{"formula": "Al(CH₃)Cl₂(ads) on Al₃Ta(110) with Al termination", "xc": "rev-vdW-DF2", "shortest bond from adsorbate Al to surface Ta [Å]": 2.80, "shortest bond from adsorbate Al to surface Al [Å]": 3.01, "shortest bond from adsorbate Cl to surface Al [Å]": 2.36, "Al-C bond length within the adsorbate [Å]": 1.97, "C-H bond length within the adsorbate [Å]": 1.10, "Al-Cl bond length within the adsorbate [Å]": 2.39}